Calculated properties

* Si vacancy defect on the CsCl-type RuSi(211) surface terminated by both Ru and Si atoms, surface reconstruction not considered: DFT (PBEsol) (remark: not checked against measurements; this ideal face wouldn't be stable in equilibrium) E_f^eff at 300 °C (relative to stoichiometric bulk) 1.99 eV
* cubic Al₂Ca (space group #227), calcium vacancy defect (VCa): DFT (PBEsol) (remark: the same calculation in r2SCAN missed its lab check on diffusion in compounds) defect formation energy (effective), E_f^eff, for the on-stoichiometry crystal at 300 °C 1.68 eV